{"formula": "LiZn3", "sg": "P63/mmc", "xc": "r²SCAN", "phonon-limited resistivity at 300 K along the best direction [μΩ cm]": 6.66, "ratio of the highest to the lowest resistivity by direction": 1.02, "phonon-limited resistivity at 77 K by Ziman's formula in r2SCAN [μΩ cm]": 1.09, "rise of the phonon-limited resistivity with temperature at 300 K in r2SCAN [% per K]": 0.367, "Drude lifetime of the electrons at 300 K in r2SCAN [fs]": 12.3, "plasma energy in r2SCAN [eV]": 7.71}
{"formula": "CoNi2Si6", "sg": "Immm", "xc": "GGA-PBEsol", "phonon-limited resistivity at 300 K along the best direction [μΩ cm]": 6.76, "ratio of the highest to the lowest resistivity by direction": 1.03, "phonon-limited resistivity at 77 K by Ziman's formula [μΩ cm]": 0.64, "rise of the phonon-limited resistivity with temperature at 300 K [% per K]": 0.418, "Drude lifetime of the electrons at 300 K [fs]": 27.3, "plasma energy in PBEsol [eV]": 5.11}
{"formula": "NaAgAl3Si", "sg": "P4/nmm", "case": "spin-orbit: if heavy", "xc": "r²SCAN", "phonon-limited resistivity at 300 K along the best direction [μΩ cm]": 13.87, "ratio of the highest to the lowest resistivity by direction": 147.50, "phonon-limited resistivity at 77 K by Ziman's formula in r2SCAN, with any correction for spin-orbit coupling [μΩ cm]": 2.80, "rise of the phonon-limited resistivity with temperature at 300 K in r2SCAN, with any correction for spin-orbit coupling [% per K]": 0.380, "Drude lifetime of the electrons at 300 K in r2SCAN, with any correction for spin-orbit coupling [fs]": 16.2, "plasma energy in r2SCAN, with any correction for spin-orbit coupling [eV]": 3.82}
{"formula": "K2Sc2Se3", "sg": "R-3m", "case": "spin-orbit: if heavy", "xc": "r²SCAN", "phonon-limited resistivity at 300 K along the best direction [μΩ cm]": 17.27, "ratio of the highest to the lowest resistivity by direction": 28.45, "phonon-limited resistivity at 77 K by Ziman's formula in r2SCAN, with any correction for spin-orbit coupling [μΩ cm]": 3.99, "rise of the phonon-limited resistivity with temperature at 300 K in r2SCAN, with any correction for spin-orbit coupling [% per K]": 0.360, "Drude lifetime of the electrons at 300 K in r2SCAN, with any correction for spin-orbit coupling [fs]": 25.1, "plasma energy in r2SCAN, with any correction for spin-orbit coupling [eV]": 2.77}
{"formula": "Pd6Zn7", "sg": "Immm", "case": "spin-orbit: if heavy", "xc": "r²SCAN", "phonon-limited resistivity at 300 K along the best direction [μΩ cm]": 4.08, "ratio of the highest to the lowest resistivity by direction": 2.03, "phonon-limited resistivity at 77 K by Ziman's formula in r2SCAN, with any correction for spin-orbit coupling [μΩ cm]": 1.10, "rise of the phonon-limited resistivity with temperature at 300 K in r2SCAN, with any correction for spin-orbit coupling [% per K]": 0.351, "Drude lifetime of the electrons at 300 K in r2SCAN, with any correction for spin-orbit coupling [fs]": 18.8, "plasma energy in r2SCAN, with any correction for spin-orbit coupling [eV]": 6.65}
{"formula": "Na4F", "sg": "R-3m", "case": "spin-orbit: if heavy", "xc": "r²SCAN", "phonon-limited resistivity at 300 K along the best direction [μΩ cm]": 3.16, "ratio of the highest to the lowest resistivity by direction": 41.20, "phonon-limited resistivity at 77 K by Ziman's formula in r2SCAN, with any correction for spin-orbit coupling [μΩ cm]": 0.79, "rise of the phonon-limited resistivity with temperature at 300 K in r2SCAN, with any correction for spin-orbit coupling [% per K]": 0.357, "Drude lifetime of the electrons at 300 K in r2SCAN, with any correction for spin-orbit coupling [fs]": 47.3, "plasma energy in r2SCAN, with any correction for spin-orbit coupling [eV]": 4.70}
{"formula": "Ca2Cu9Au", "sg": "Pmmm", "xc": "GGA-PBEsol", "phonon-limited resistivity at 300 K along the best direction [μΩ cm]": 4.71, "ratio of the highest to the lowest resistivity by direction": 1.67, "phonon-limited resistivity at 77 K by Ziman's formula [μΩ cm]": 1.09, "rise of the phonon-limited resistivity with temperature at 300 K [% per K]": 0.357, "Drude lifetime of the electrons at 300 K [fs]": 20.2, "plasma energy in PBEsol [eV]": 6.16}
{"formula": "Tb4ZrAl15", "sg": "R-3m", "xc": "r²SCAN", "phonon-limited resistivity at 300 K along the best direction [μΩ cm]": 21.24}
{"formula": "beta-brass (CuZn)", "sg": "Pm-3m", "xc": "GGA-PBEsol", "phonon-limited resistivity at 300 K along the best direction [μΩ cm]": 4.30, "ratio of the highest to the lowest resistivity by direction": 1.00, "phonon-limited resistivity at 77 K by Ziman's formula [μΩ cm]": 0.83, "rise of the phonon-limited resistivity with temperature at 300 K [% per K]": 0.350, "Drude lifetime of the electrons at 300 K [fs]": 12.0, "plasma energy in PBEsol [eV]": 9.73}
{"formula": "ordered NiIn0.5Ga0.5", "sg": "Pmm2", "case": "spin-orbit: if heavy", "xc": "r²SCAN", "phonon-limited resistivity at 300 K along the best direction [μΩ cm]": 3.74, "ratio of the highest to the lowest resistivity by direction": 8.56, "phonon-limited resistivity at 77 K by Ziman's formula in r2SCAN, with any correction for spin-orbit coupling [μΩ cm]": 1.43, "rise of the phonon-limited resistivity with temperature at 300 K in r2SCAN, with any correction for spin-orbit coupling [% per K]": 0.361, "Drude lifetime of the electrons at 300 K in r2SCAN, with any correction for spin-orbit coupling [fs]": 19.5, "plasma energy in r2SCAN, with any correction for spin-orbit coupling [eV]": 5.26}
{"formula": "RbCo2As2", "sg": "I4/mmm", "xc": "r²SCAN", "phonon-limited resistivity at 300 K along the best direction [μΩ cm]": 16.48, "ratio of the highest to the lowest resistivity by direction": 8.04, "phonon-limited resistivity at 77 K by Ziman's formula in r2SCAN [μΩ cm]": 3.55, "rise of the phonon-limited resistivity with temperature at 300 K in r2SCAN [% per K]": 0.366, "Drude lifetime of the electrons at 300 K in r2SCAN [fs]": 22.0, "plasma energy in r2SCAN [eV]": 3.09}
{"formula": "Sc3ZrN4", "sg": "Pm-3m", "xc": "GGA-PBEsol", "phonon-limited resistivity at 300 K along the best direction [μΩ cm]": 11.15, "ratio of the highest to the lowest resistivity by direction": 1.00, "phonon-limited resistivity at 77 K by Ziman's formula [μΩ cm]": 0.39, "rise of the phonon-limited resistivity with temperature at 300 K [% per K]": 0.528, "Drude lifetime of the electrons at 300 K [fs]": 17.6, "plasma energy in PBEsol [eV]": 5.00}